Computed values

La<sub>2</sub>Ni<sub>4</sub>ZnGa<sub>3</sub> (P-4m2, no. 115) / vdW-DF (remark: doubtful: it includes the strain energy of another functional's geometry) / E<sub>f</sub> -0.46 eV atom⁻¹
BiVF<sub>6</sub> (R-3, no. 148) / LAK (remark: doubtful: the run may have ended in a false, metastable or unconverged electronic or spin state) / calculated E<sub>gap</sub> 0.00 eV
ZnPtSn (F-43m) / MACE-MPA-0 (machine-learned potential) (remark: without LO-TO splitting) / highest-frequency Γ mode without LO–TO splitting 143 cm^-1
CO2 (P42/mnm) / SCAN0 / calculated lowest direct bandgap 10.00 eV